When BaCdSn2O6 (No. 155) is calculated with TASK (remark: doubtful), the hole effective mass (harmonic mean over directions) is 2.841 m_0.

We ran revPBE0 on Ag2FeCuP2O8 (No. 81) (uniaxial strain ∥ [001]: +3%, transverse dimensions constant) (remark: doubtful: it relaxed to a cell whose proportions differ from the given one's by over 8%) and found that its total magnetic moment per atom is 0.36 Bohr magnetons per atom.

We ran MACE-MPA-0 (machine-learned potential) on Ni7GaAs2 (No. 139) and found that its mean atomic volume is 12.8 A^3/atom.

When NbW4Mo (No. 12) is calculated with HSE06 (remark: without LO-TO splitting), the highest optical phonon frequency at Γ is 278 cm^-1.